With transition-state theory on r²SCAN+rVV10, we obtain for a lone Bi adatom on stepped Au(111) at the B step (triangular microfacet) (remark: this method missed its lab check on barriers) a Γ$_{edge}$ per path for hops along the step foot at 25 °C of 23000 s⁻¹, a Γ$_{edge}$ per path for hops along the step foot at 100 °C of 800000 s⁻¹, a Γ$_{edge}$ per path for hops along the step foot at 250 °C of 4.6e+07 s⁻¹ and a Γ$_{edge}$ per path for hops along the step foot at 400 °C of 4.3e+08 s⁻¹.